Calculated properties

## Sr4SbTe2Cl in #139
SevenNet-0+D3(BJ) (machine-learned potential) results
lowest optical phonon at the zone centre (negative if imaginary): -31.57 cm⁻¹

## CuInSn in R-3m
r²SCAN results
resistivity times mean free path, ρλ (along c): 10.84 10⁻¹⁶ Ω m²